Calculated properties

According to HSE06, Rh incorporated on the Sn sublattice in cassiterite (SnO$_{2}$) (net spin 2 μB at charge +1 and 1 μB at charge 0) has a total mass-weighted distortion ΔQ (+1/0) of 1.22 amu^½ Å and a maximum atomic displacement between charge states +1 and 0 of 0.05 Å.
According to HSE06, Co incorporated on the Y sublattice in cubic Y$_{2}$O$_{3}$ (on the Y site with 6 O neighbours at a mean 2.28 Å, net spin 3 μB at charge +1 and 4 μB at charge 0, in a metastable form at charge +1) (remark: the same atoms are lower as another defect) has a total mass-weighted distortion ΔQ (+1/0) of 2.83 amu^½ Å and a maximum atomic displacement between charge states +1 and 0 of 0.34 Å.
According to HSE06, interstitial O near the interfaces of the HfO$_{2}$/SiO$_{2}$/Si(110) structure (3.5 Å into the amorphous HfO2 from interface 3, the second interface of SiO2 with HfO2, bonded to 1 Hf + 1 Si at charge 0, bonded to 2 Hf + 1 Si at charge -2) (remark: one site in one model; one charge is only metastable; the defect moves or rebonds away from this site; its depth differs with its charge; this method missed its lab check; includes rebonding) has a mass-weighted distortion ΔQ (0/-2) of 24.9 amu^½ Å.
At the DD-r2SCAN level, C on O's site in monoclinic ZrO2 (P21/c) (on the O site with 3 Zr neighbours at a mean 2.09 Å, net spin 2 μB at charge +2 and 1 μB at charge +1, in a metastable form at charge +1) (remark: one charge is never the lowest (negative U); the spin is unsure) shows a total mass-weighted distortion ΔQ (+2/+1) of 2.03 amu^½ Å and a maximum atomic displacement between charge states +2 and +1 of 0.12 Å.
At the HISS level, a Li interstitial defect neighboring a substitutional Au impurity in Si (net spin 3 μB at charge +1 and 2 μB at charge 0) (remark: the spin is unsure) shows a total mass-weighted distortion ΔQ (+1/0) of 1.14 amu^½ Å and a maximum atomic displacement between charge states +1 and 0 of 0.06 Å.
According to r2SCAN, Sb incorporated on the Ga sublattice in beta-Ga$_{2}$O$_{3}$ (on the Ga site with 6 O neighbours at a mean 2.00 Å, net spin 1 μB at charge +1 and 0 μB at charge 0) (remark: one charge is never the lowest (negative U)) has a total mass-weighted distortion ΔQ (+1/0) of 2.06 amu^½ Å and a maximum atomic displacement between charge states +1 and 0 of 0.15 Å.
At the r2SCAN level, Tc incorporated on the Mg sublattice in MgO (net spin 2 μB at charge +3 and 3 μB at charge +2) (remark: one charge would lose its carrier to a band) shows a total mass-weighted distortion ΔQ (+3/+2) of 0.94 amu^½ Å and a maximum atomic displacement between charge states +3 and +2 of 0.08 Å.
At the HSE06+D3(BJ) level, interstitial H near the interface of amorphous Al2O3 on SnO(001) (0.2 Å into the SnO from interface 1, bonded to 1 O at charge +1, bonded to 1 Sn at charge -1) (remark: one site in one model; one charge is only metastable; this method missed its lab check; includes rebonding) shows a mass-weighted distortion ΔQ (+1/-1) of 13.4 amu^½ Å.
At the HISS level, Os incorporated on the Ti sublattice in tetragonal SrTiO$_{3}$ (net spin 1 μB at charge +3 and 2 μB at charge +2) (remark: depends on the cell's size; may include a distortion of the host itself) shows a total mass-weighted distortion ΔQ (+3/+2) of 1.53 amu^½ Å and a maximum atomic displacement between charge states +3 and +2 of 0.07 Å.
At the r2SCAN level, a H interstitial defect neighboring Ta incorporated on the Hf sublattice in monoclinic HfO$_{2}$ (P2$_{1}$/c) (net spin 0 μB at charge +2 and 1 μB at charge +1, in a metastable form at charge +1) (remark: one charge is never the lowest (negative U); the pair isn't bound at some charges) shows a total mass-weighted distortion ΔQ (+2/+1) of 1.40 amu^½ Å and a maximum atomic displacement between charge states +2 and +1 of 0.17 Å.
According to HISS, Li on C's site in C (Fd-3m) (net spin 1 μB at charge -2 and 0 μB at charge -3) (remark: an unsure charge correction) has a total mass-weighted distortion ΔQ (-2/-3) of 0.40 amu^½ Å and a maximum atomic displacement between charge states -2 and -3 of 0.08 Å.
At the HISS level, a Zn monovacancy in zincblende ZnS (F$\bar{4}$3m) (net spin 0 μB at charge 0 and 1 μB at charge -1) (remark: one charge is never the lowest (negative U)) shows a total mass-weighted distortion ΔQ (0/-1) of 10.40 amu^½ Å and a maximum atomic displacement between charge states 0 and -1 of 1.03 Å.
At the DD-r2SCAN level, P incorporated on the Si sublattice neighboring a C antisite on the Si site in 4H-SiC (on the quasi-cubic site of Si and the quasi-cubic site of Si, net spin 1 μB at charge 0 and 0 μB at charge -1) (remark: one charge is never the lowest (negative U)) shows a total mass-weighted distortion ΔQ (0/-1) of 1.28 amu^½ Å and a maximum atomic displacement between charge states 0 and -1 of 0.30 Å.
According to HISS, a N self-interstitial in AlN (net spin 0 μB at charge +3 and 1 μB at charge +2) has a total mass-weighted distortion ΔQ (+3/+2) of 3.17 amu^½ Å and a maximum atomic displacement between charge states +3 and +2 of 0.48 Å.
At the HSE06 level, a H interstitial defect in Cu$_{2}$O (Pn$\bar{3}$m) (net spin 0 μB at charge +1 and 1 μB at charge 0, in a metastable form at charge 0) shows a total mass-weighted distortion ΔQ (+1/0) of 12.96 amu^½ Å and a maximum atomic displacement between charge states +1 and 0 of 0.97 Å.
At the HSE06 level, Fe incorporated on the Zn sublattice in ZnO (net spin 5 μB at charge +1 and 4 μB at charge 0) shows a total mass-weighted distortion ΔQ (+1/0) of 1.40 amu^½ Å and a maximum atomic displacement between charge states +1 and 0 of 0.12 Å.